DFT results

With HSE06 hybrid DFT, we obtain for cubic RbMgF₃ a theoretical direct band gap of 9.60 eV and a mass density of 4.07 g cm⁻³. With r2SCAN meta-GGA, we obtain for YbCoC2 in Amm2 a maximum local magnetic moment of 0.50 μ_B, a net magnetization of 0.23 T, a modulus of the electron spin polarization P(EF) of 39 % and an energy of the lowest non-ferromagnetic order relative to the ferromagnetic state of 6 meV per magnetic atom. With r²SCAN+U, we obtain for Cs2ScCrF6 in Fm-3m a ΔHf of -3.2 eV per atom. With r2SCAN meta-GGA, we obtain for Ta2Be2C3 in P63/mmc (remark: the magnetic order is undecided) a maximum local magnetic moment of 0.12 μ_B, a net magnetization of 0.12 T, a modulus of the electron spin polarization P(EF) of 6 % and an energy of the lowest non-ferromagnetic order relative to the ferromagnetic state of 2.2 meV per magnetic atom.